## substrate-free ultrathin HfO2 film (polar orthorhombic Pmn21 parent phase, (100) orientation, 3 cation layers), indexed on a 3.4 × 5.1 × 3.8 Å cell, bare
HSE06 on r2SCAN+rVV10 geometries results
remark: not checked against measurements
total energy of the corresponding bulk phase relative to the bulk m-phase (P21/c): 135.6 meV per cation

## c-ZrO2 (111) slab in vacuum (Fm-3m, 8 cation layers), bare, held to its symmetry
LDA on r2SCAN+rVV10 geometries results
remark: not checked against measurements
total energy of the corresponding bulk phase relative to the bulk m-phase (P21/c): 94.9 meV per cation

## unsupported 6-cation-layer (001) slab cleaved from ferroelectric o-Hf0.5Zr0.5O2 (Pca21), polar axis c, Hf and Zr in alternate planes, with 2 HCl taken up on each face per 26 Å² cell, faces named by its polarization as cut
r2SCAN on r2SCAN+rVV10 geometries results
remark: not checked against measurements
total energy of the corresponding bulk phase relative to the bulk m-phase (P21/c): 55.3 meV per cation